crystal & system & method & remark & log10(net TOF / s⁻¹) at 150 °C, without competing reactions & log10(net TOF / s⁻¹) at 250 °C, without competing reactions & log10(net TOF / s⁻¹) at 350 °C, without competing reactions \\
\hline
bare TiN(100) & reaction Mo(CO)6 → Mo(CO)5* + CO* at a full inhibitor layer of acetylacetone (enol) (bound by Hacac → C5H7O2* + ½ H2; 3.4 per nm²), 1.78 nm² cell, gas at 10 Pa & transition-state theory on rev-vdW-DF2//r2SCAN+rVV10 & not checked against measurements; its electronic state is in doubt; the product can fall back, so it assumes a further step that takes 1 s; with estimated vibrations & -30.2 & -27.5 & -25.6 \\
amorphous HfO2 with 6.7×10¹⁴ OH/cm² & reaction O-H* + HfCpCl3 → O-Hf(C5H5)Cl2* + HCl (HfCpCl3 = trichloro(cyclopentadienyl)hafnium) at a full inhibitor layer of aniline (bound by aniline + OH* → C6H6N* + H2O; 4.2 per nm²), 1.19 nm² surface unit cell, gas-phase pressure of 10 Pa & transition-state theory on r2SCAN+rVV10 & not checked against measurements; a higher saddle may lie on the way; from a constrained structure, not a true saddle; one patch of a glass that a learned potential made; the products lie above the transition state; with estimated vibrations & -26.1 & -21.6 & -18.6 \\
amorphous SiO2 with 4.1×10¹⁴ OH/cm² & reaction [C6H6O3P]* + Ru(tmm)(CO)3 → [C6H6O3P]Ru(tmm)(CO)2* + CO (Ru(tmm)(CO)3 = tricarbonyl(trimethylenemethane)ruthenium) at a full inhibitor layer of phenylphosphonic acid (bound by PhPO3H2 + OH* → PC6H6O3* + H2O; 3.4 per nm²), 1.45 nm² surface unit cell, gas-phase pressure of 10 Pa & transition-state theory on r2SCAN+rVV10 & not checked against measurements; an unconfirmed saddle; one patch of a glass that a learned potential made; the slab has a lower form; with estimated vibrations & -17.6 & -14.6 & -12.5 \\
W(110) (clean surface) & reaction Hf(NMe2)4 → Hf(NMe2)3* + NMe2* (Hf(NMe2)4 = tetrakis(dimethylamido)hafnium) at a full inhibitor layer of phenylphosphonic acid (bound by PhPO3H2 → PC6H6O3* + ½ H2; 2.0 per nm²), 1.48 nm² surface unit cell, gas-phase pressure of 10 Pa & transition-state theory on optB88-vdW//r2SCAN+rVV10 & not checked against measurements; from a constrained structure, not a true saddle; other bonds change too; with estimated vibrations & -24.0 & -20.8 & -18.5 \\